DFT-HSE06 predicts that SrLa$_2$SnO$_6$ [R$\bar{3}$, rhombohedral] (-3% strain applied along the [11$\bar{2}$0] axis) has a computed energy band gap of 5.40 eV.

HISS predicts that B$_4$N$_2$PAs [P3m1, trigonal] (remark: doubtful) has a computed energy band gap of 0.68 eV.

ωB97X predicts that CsKMg$_2$P$_2$ [P4mm, tetragonal] has a computed energy band gap of 6.31 eV.

HSE03 predicts that PdNi$_2$In [P4/mmm, tetragonal] (remark: doubtful: it relaxed to a cell whose proportions differ from the given one's by over 8%) has a computed energy band gap of 0.00 eV.

DFT (LDA) gives TiPtHg [P4/nmm] (+1.2% shear strain between [100] and [001]) a computed energy band gap of 0.00 eV.

mBJ gives In$_2$BiSbS$_6$ [Pmn2$_1$, orthorhombic] a computed energy band gap of 2.25 eV.

DFT-r2SCAN predicts that ZnMn$_3$Te$_4$ [R3m, rhombohedral] (remark: not the ground state) has a computed energy band gap of 0.77 eV.

DFT-HSE06 predicts that LaAgNiZn [R3m] has a computed energy band gap of 0.00 eV.

TASK predicts that Ba$_2$AlTaO$_6$ [Pmmm, orthorhombic] (in the unit cell of Pb$_2$AlTaO$_6$) has a computed energy band gap of 1.70 eV.

B1WC gives AlBN$_2$ [P$\bar{4}$m2, tetragonal] (under an applied pressure of 2.5 GPa) a computed energy band gap of 4.30 eV.

r²SCAN50+SOC gives Ga$_7$As$_6$Sb [R3m, rhombohedral] a computed energy band gap of 2.36 eV.

rVV10 gives Lu$_2$PdAg [P4/mmm, tetragonal] a computed energy band gap of 0.00 eV.